compound, space group, functional, calculated electronic band gap [eV], experiment
Y4OsTe, "Pnma, #62", HSE06 hybrid DFT, 0.00, -
Ni7PtSi8, "P-1, #2", GGA-PBEsol, 0.00, -
Cu2ZnSnTe2Se2, "P1, #1", r2SCAN meta-GGA, 0.18, -
monoclinic Ga2S3, "Cc, #9", HSE06 hybrid DFT, 2.96, band gap 3.4 eV